tetragonal Ga4Sb2SeSn (#82) was studied in HSE, where its calculated E_gap equals 0.50 eV. tetragonal Ba4O12TiZr3 (#123) was studied in r2SCAN with independent particles and HSE06's gap, at long wavelengths, where its long-wavelength birefringence in the independent-particle approximation equals 0.007 and its static refractive index in the independent-particle approximation equals 2.09. orthorhombic MgO3V (#63) (temperature: 300, mass of: V, mass: 200.0) was studied in Boltzmann equation in r2SCAN, with V's mass set to 200 (remark: without scattering by spins), where its phonon thermal conductivity along the b axis at T = 300 K from r²SCAN Boltzmann transport calculations with the mass of one atomic species modified equals 9.52 W/mK and its lattice thermal conductivity along the c axis at 300 K (BTE, r2SCAN, one element's mass modified) equals 11.35 W/mK. Within r2SCAN+rVV10, rhombohedral In2Te (#166) is found to have a theoretical density of 6.54 g/cc, an E_hull (compound itself excluded from the hull) of 50 meV per atom, a crystal binding energy relative to isolated atoms of 2.84 eV atom⁻¹ and a density of states at the Fermi energy of 0.37 per eV per atom. Measurements on In2Te (phase not stated) find a density of 6.47 g/cm³. Within perturbation theory for the dielectric response (r2SCAN), monoclinic InSbSe3 (#11) is found to have an electronic dielectric constant used for the polaron calculation of 13.79. Within r²SCAN, monoclinic CaO4Sr (#12) is found to have a theoretical density of 4.09 g/cc, an E_hull (compound itself excluded from the hull) of 48 meV per atom and a crystal binding energy relative to isolated atoms of 4.60 eV atom⁻¹. triclinic Nb10O47Sr22 (#1) was studied in r2SCANh, where its volume equals 15.4 A^3/atom. Within GGA-PBEsol, cubic AsBaPt is found to have a square-wire resistivity ρ (w = 8 nm, T = 300 K) of 226.4 μΩ·cm. tetragonal CuInS4Zn2 (#82) was studied in r²SCAN, where its volume equals 20.4 A^3/atom. rhombohedral CrGaO3 (#148) was studied in HSEsol, where its E_f equals -2.23 eV atom⁻¹. CaLu2O4 (Pnma) was studied in HSE, where its calculated lowest direct bandgap equals 5.34 eV. La7Pb3O2 (Cmmm) was studied in r²SCAN, where its plasma frequency anisotropy ωp,mid/ωp,max along the principal axes equals 0.88, its solar absorptivity of a planar surface equals 46 %, its visible light transmittance of a film 200 nm thick equals 0.00 %, its −Re(ε)/Im(ε) at a wavelength of 555 nm equals 0.00, its optical reflectivity at a wavelength of 555 nm equals 49 % and its 555 nm reflectivity contrast between light polarizations equals 4 points. tetragonal BeCu2GeSe4(110) surface (#82) was studied in r²SCAN, where its surface energy equals 0.71 J m-2. tetragonal BCu2GaSe4 (#82) was studied in r²SCAN, where its r2SCAN Boltzmann-transport lattice thermal conductivity κl along the best-conducting direction at 300 K equals 5.70 W/mK. tetragonal Mn7Pt9 (#139) was studied in r²SCAN, where its K0 equals 189 GPa. Within GGA-PBEsol, CaY2O2 (I4/mmm) is found to have an E_f of -2.36 eV atom⁻¹. Within r²SCAN, trigonal Bi2Ca4O9 (#165) is found to have a net magnetization of 0.00 μ_B/atom. Sc2Hf2N3 (C2/m) was studied in r²SCAN, where its volume equals 13.2 A^3/atom. tetragonal Hf3Te2 (#139) was studied in r2SCAN+D4, where its volume equals 25.2 A^3/atom. Within HSE, monoclinic GeO8Ti3 (#10) (remark: without LO-TO splitting) is found to have a maximum zone-center phonon frequency (no LO-TO splitting) of 841 cm⁻¹. Within GGA-PBEsol, orthorhombic Hf3N4Y (#65) is found to have a volume of 12.0 A^3/atom. cubic Gd3In5O12 (#230) was studied in HSE06, on the structure from r2SCAN, where its ion-clamped dielectric constant from the HSE06 hybrid functional equals 3.98. Ca3Ga2Ge2SiO12 (I41/acd) was studied in HSE, where its calculated lowest direct bandgap equals 5.30 eV, its theoretical density equals 4.65 g/cc and its E_hull (compound itself excluded from the hull) equals 24 meV per atom. tetragonal BaTe3 (barium tritelluride) (#113) (start: r²SCAN) was studied in GW (G0W0 from r2SCAN), where its calculated E_gap equals 1.74 eV. Within AMSET without the carriers' screening of phonons (r2SCAN's bands fitted to HSE06's, with spin-orbit coupling), orthorhombic CdMg3O4 (#31) is found to have a hole mobility at 900 K (AMSET) of 0.0 cm2/V·s, a peak thermoelectric power factor (PF) for holes calculated with AMSET at 900 K of 2.0 μW/(cm K²), a p-type Seebeck coefficient S (10¹⁹ cm⁻³, 900 K, AMSET) of 621 uV/K, a dimensionless figure of merit at 900 K, optimized over hole concentration, for an assumed phonon thermal conductivity of 0.17, a hole mobility μh at 900 K along the second-highest-mobility axis (AMSET) of 0.0 cm2/V·s and an intrinsic hole–polar-phonon scattering rate at 900 K of 889.0 per ps. Within AMSET without the carriers' screening of phonons (r2SCAN's bands fitted to HSE06's, with spin-orbit coupling), Mg2HgZn2Se5 (I-4m2) is found to have an electron mobility at 900 K (AMSET) of 38 cm2/V·s, an AMSET-calculated power factor (PF) at 900 K, maximised over electron concentration of 2.7 μW/(cm K²), an AMSET thermopower at n = 10¹⁹ cm⁻³ and T = 900 K of -215 uV/K, a peak n-type ZT at 900 K with an assumed lattice thermal conductivity of 0.21, an AMSET electron mobility along the second-best axis at 900 K of 41 cm2/V·s and an intrinsic electron–polar-phonon scattering rate at 900 K of 227.5 per ps. Within r2SCAN with the coupling to phonons, rhombohedral Al2C3Nb5 (#166) is found to have a Sommerfeld coefficient γ (r2SCAN, SOC-corrected where applicable) of 9.40 mJ/(mol K²). Within BSE on r2SCAN, tetragonal AgInS4Zn2 (#82) is found to have a S K-edge linear dichroism of 0.02 Mb and a redshift of the first sulfur K-edge peak from the conduction band onset by the Bethe-Salpeter equation of -2.3 eV. cubic beryllium nitride was studied in r2SCAN+rVV10, where its elastic shear modulus equals 202 GPa and its Young modulus equals 467 GPa. orthorhombic barium orthosilicate was studied in r2SCAN, quasi-harmonic to first order, where its αV/3 at 300 K (r2SCAN) equals 14.5 ×10⁻⁶ K⁻¹, its r²SCAN mean coefficient of linear thermal expansion (CLTE) between 300 and 1000 K equals 15.5 ×10⁻⁶ K⁻¹, its thermodynamic Gruneisen parameter γth at T = 300 K from the r2SCAN meta-GGA equals 1.69 and its r2SCAN thermal pressure coefficient at 300 K equals 3.34 MPa/K. wolframite-type scandium niobate (#13) was studied in Boltzmann equation in r2SCAN, where its off-diagonal share of the lattice thermal conductivity at 300 K from r2SCAN Boltzmann transport equals 6.00 %, its ratio of largest to smallest principal lattice thermal conductivity at 300 K from the phonon Boltzmann equation at the r²SCAN level equals 1.84, its lowest principal lattice thermal conductivity at 300 K from the phonon Boltzmann equation with r2SCAN force constants equals 5.70 W/mK, its average phonon linewidth-to-frequency ratio at 300 K from the Boltzmann transport equation with r2SCAN equals 1.90 %, its average κL at 300 K (BTE, r2SCAN) equals 8.31 W/mK and its direction-averaged κL (r2SCAN, 300 K, 20 nm grains) equals 4.23 W/mK. Within r²SCAN, orthorhombic Bi3Ir (#62) is found to have a volume of 28.9 A^3/atom.